{"formula": "SnPb4S5", "sg": "I4/m", "case": "(100) slab, 4.6 Å thick layer", "xc": "DFT (LDA)", "ionization potential [eV]": 4.57}
{"formula": "NaKPH", "sg": "P3m1", "case": "(11-20) slab, 12.4 Å thick layer", "xc": "DFT (r2SCAN)", "ionization potential [eV]": 2.86}
{"formula": "RhPSe", "sg": "P213", "case": "(001) slab, 11.6 Å thick layer", "xc": "HSE12", "ionization potential [eV]": 5.61}
{"formula": "CaCsSbBr6", "sg": "P312", "case": "(11-20) slab, 7.3 Å thick layer", "xc": "HISS", "ionization potential [eV]": 7.79}